First-principles data

mBEEF predicts that a neutral Ga vacancy (12-fold site) in UCoGa5 in P4/mmm (28-atom cell) has a DOS near EF (about ±0.4 eV) of 0.974 states/eV per atom, an electron spin polarization in an energy window around EF of 48.77 %, a net spin magnetization integrated over the cell of 6.514 Bohr magnetons and a maximum local spin moment of 1.789 Bohr magnetons. r²SCAN+rVV10 gives Ru4FeAl5 in P4/mmm a DOS near EF (about ±0.4 eV) of 0.591 states/eV per atom, an electron spin polarization in an energy window around EF of -14.15 % and a maximum local spin moment of 2.421 Bohr magnetons. MS2 gives Ag3Cd in Pm-3m a DOS near EF (about ±0.4 eV) of 0.264 states/eV per atom. DFT (r2SCAN) gives neutral interstitial Kr in Ba1 Ca1 in R3̄m, #166 (cell size N_atoms = 32) a DOS near EF (about ±0.4 eV) of 1.350 states/eV per atom. r²SCAN+rVV10 predicts that a neutral Mg vacancy defect in Cu1 Mg2 Sc2 in I4/mmm, #139 (cell size N_atoms = 25) (remark: doubtful: the average over energy may be far from the value at the Fermi level itself, and can even change the other way) has a DOS near EF (about ±0.4 eV) of 0.759 states/eV per atom. BEEF-vdW predicts that Al2 Ca1 Ni3 in P6/mmm, #191 has a DOS near EF (about ±0.4 eV) of 0.440 states/eV per atom. r²SCAN+D3(BJ) gives Ge1 In4 Se8 Sn1 in R3m, #160 a DOS near EF (about ±0.4 eV) of 0.226 states/eV per atom. DFT (PBEsol) predicts that a W dopant on an Am site in Am1 C1 O5 Rb1 in P6₃/mmc, #194 (1 in every 6 substituted) (remark: doubtful) has a DOS near EF (about ±0.4 eV) of 0.376 states/eV per atom and an electron spin polarization in an energy window around EF of 99.96 %. DFT (r2SCAN) predicts that a neutral Nb vacancy in Nb2VW in P4/mmm (32-atom cell) (remark: not the ground state; doubtful) has a DOS near EF (about ±0.4 eV) of 1.185 states/eV per atom. hybrid DFT (HSE06) gives a F dopant on an O site in Ca1 O4 Rh3 in Pm3̄n, #223 (1 in every 16 substituted) a DOS near EF (about ±0.4 eV) of 0.378 states/eV per atom. r²SCAN+rVV10 predicts that Ga3 Mg3 Ni1 Pd2 in P6̄2m, #189 (remark: doubtful) has a DOS near EF (about ±0.4 eV) of 0.376 states/eV per atom. r²SCAN+SOC predicts that a neutral Y vacancy defect (site 4 of 4) in Bi1 C4 Y8 in C2/m, #12 (cell size N_atoms = 26) has a DOS near EF (about ±0.4 eV) of 0.563 states/eV per atom.